DFT results

Crystal, Symmetry, Case, Functional, Remark, Surface energy [J/m^2]
Br1 I1 Pb1, Pnma, "(001) surface plane, film thickness 10.6 Å", HSEsol, doubtful: it includes the strain energy of another functional's geometry, 0.23
Fe5Ga, C2/m, "(100) surface, 6.9 Å film", HSE, doubtful: it includes the strain energy of another functional's geometry, 2.09
Cr1 V8, I4/mmm, "(100) surface plane, film thickness 8.8 Å", DFT-LDA, doubtful: it includes the strain energy of another functional's geometry, 2.89
Nb3W4Mo4, C2/m, "(110) surface, 8.9 Å film", r²SCAN, -, 3.17
Au2 Co3 Ta2, R-3m, "(0001) surface plane, film thickness 19.9 Å", BEEF-vdW, "doubtful: the cells may be in different spin or electronic states, so their differences needn't come from the stated change", 1.12
Ge1 Ni1 V1, Pnma, "(110) surface plane, film thickness 4.6 Å", HSE, doubtful: it includes the strain energy of another functional's geometry, 1.80
LaNbMnGe2, I-4m2, "(100) surface, 8.1 Å film", rev-vdW-DF2, doubtful: it includes the strain energy of another functional's geometry, 1.80
Mo1 N4 Ti4, I4/m, "(100) surface plane, film thickness 13.2 Å", HSE, doubtful: it includes the strain energy of another functional's geometry, 2.44
O1 Sr1 Te1 Zn1, Cmc21, "(100) surface plane, film thickness 8.5 Å", HISS, doubtful: it includes the strain energy of another functional's geometry, 0.41
Co1 Ti4, I4/m, "(100) surface plane, film thickness 10.5 Å", HSE, doubtful: it includes the strain energy of another functional's geometry, 2.21
ordered InP0.5As0.5, Pmn21, "(100) surface plane, film thickness 8.5 Å", DFT-LDA, doubtful: it includes the strain energy of another functional's geometry, 0.71
orthorhombic beryllium silicon nitride, Pna21, "(100) surface plane, film thickness 7.5 Å", MACE-MPA-0 (machine-learned potential), -, 2.44
As1 Ca2 N1 Zn1, P21/m, "(100) surface plane, film thickness 12.7 Å", SOGGA, doubtful: it includes the strain energy of another functional's geometry, 0.79
Cd2 O1 S1, I-42d, "(110) surface plane, film thickness 7.7 Å", r²SCAN, -, 0.62
Al2 Ga1 Sb3, Cc, "(010) surface plane, film thickness 6.5 Å", HISS+SOC, doubtful: it includes the strain energy of another functional's geometry, 0.67
double perovskite In2MnNiO6, -, "(010) surface plane, film thickness 10.6 Å", r2SCAN+rVV10, -, 1.78
Pb3 S1 Se2, P-3m1, "(11-20) surface plane, film thickness 6.4 Å", GGA-PBEsol, -, 0.60
Ir3 Sc4, R-3m, "(0001) surface plane, film thickness 7.3 Å", mBEEF, doubtful: it includes the strain energy of another functional's geometry, 1.10
RbHgBr3, C2/m, "(001) surface, 10.2 Å film", WC, doubtful: it includes the strain energy of another functional's geometry, 0.04
Zn5SSe2Te2, Cm, "(010) surface, 8.2 Å film", SOGGA, doubtful: it includes the strain energy of another functional's geometry, 0.35
Sc1 Zr8, I4/mmm, "(001) surface plane, film thickness 6.6 Å", MACE-MPA-0 (machine-learned potential), -, 1.31
Al2 Ti1, Pmmn, "(100) surface plane, film thickness 4.6 Å", r²SCAN, -, 1.55
Cu1 Te2 Zn1, P3m1, "(11-20) surface plane, film thickness 4.1 Å", r2SCAN+rVV10, doubtful: it includes the strain energy of another functional's geometry, 0.45
BaAlSiF, P4/nmm, "(101) surface, 11.5 Å film", DFT-LDA, doubtful: it includes the strain energy of another functional's geometry, 0.75
MgY6Ru5, Immm, "(001) surface, 14.4 Å film", r²SCAN, -, 1.66
ZrS2 (zirconium disulfide), Fd-3m, "(001) surface plane, film thickness 12.9 Å", MS-B86bl, doubtful: it includes the strain energy of another functional's geometry, 0.40
Ga1 In5 Sb6, C2, "(100) surface plane, film thickness 20.5 Å", r2SCAN+D4, -, 0.54
Hf1 Sc1 Sn1, P4/nmm, "(100) surface plane, film thickness 10.5 Å", r²SCAN, -, 1.67
Ga1 Pd1 Y2, Fm-3m, "(110) surface plane, film thickness 7.4 Å", MACE-MPA-0 (machine-learned potential), -, 0.89
Au1 In1 Zr1, P-62m, "(10-10) surface plane, film thickness 6.2 Å", BEEF-vdW, doubtful: it includes the strain energy of another functional's geometry, 1.35
Ni1 Rh2 Ta1, I4/mmm, "(100) surface plane, film thickness 7.7 Å", mBEEF, doubtful: it includes the strain energy of another functional's geometry, 2.47
Li2 Na2 P2 Sr1, R-3m, "(11-20) surface plane, film thickness 11.1 Å", GGA-PBEsol, -, 0.71